HSE06 ΔSCF on r²SCAN+rVV10 geometries run on bare amorphous Al2O3, surface Al atom (bonded to 4 O, and to Cl of the adsorbate; 1.0 Å below the adsorbate-free surface's top heavy atom) beside reacted AlMe2Cl (split into C2H6Al (on Al and O) and Cl (on Al)), coverage 0.90 per nm² (remark: its lab check passed, but had no case like this; one small patch, and a learned potential made the glass; other products may be lower) finished: core-level Al 2p3/2 binding-energy shift (relative to the substrate's own line) = 0.38 eV
r²SCAN ΔSCF on r²SCAN+rVV10 geometries run on Si(100)-(2×1) with one OH and one H coadsorbed on each dimer in a non-alternating arrangement along the row, Al atom (bonded to O and 2 C, and to O of the surface) of intact adsorbed AlMe2(OiPr), coverage 0.85 per nm² (remark: not checked against measurements) finished: core-level Al 2p3/2 binding-energy shift (relative to Al bonded to O and 2 C in gaseous AlMe2(OiPr)) = -2.05 eV, initial-state part of the Al 2p3/2 shift (relative to Al bonded to O and 2 C in gaseous AlMe2(OiPr)) = -0.65 eV, final-state (screening) part of the Al 2p3/2 shift (relative to Al bonded to O and 2 C in gaseous AlMe2(OiPr)) = -1.40 eV
PBEsol ΔSCF on r²SCAN+rVV10 geometries run on clean (110)-oriented RuAl surface, surface Al atom (bonded to 6 Ru and 4 Al, and to Ga of the adsorbate; 0.1 Å below the adsorbate-free surface's top heavy atom; one of 2 alike) beside reacted GaEt3 (split into C2H5Ga (on Al and Ru) and 2 × C2H5 (on Ru)), coverage 1.00 per nm² (remark: its lab check passed, but had no case like this; other products may be lower) finished: core-level Al 2p3/2 binding-energy shift (relative to the substrate's own line) = 0.71 eV
PBEsol ΔSCF on r²SCAN+rVV10 geometries run on clean (110)-oriented NiAl surface, surface Al atom (bonded to 6 Ni and 4 Al, and to O and C of the adsorbate; 0.1 Å above the adsorbate-free surface's top heavy atom) beside reacted Cr(CO)6 (split into C5CrO5 (on Al and Ni) and CO (on Ni)), coverage 1.08 per nm² (remark: its lab check passed, but had no case like this; other products may be lower) finished: core-level Al 2p3/2 binding-energy shift (relative to the substrate's own line) = 0.53 eV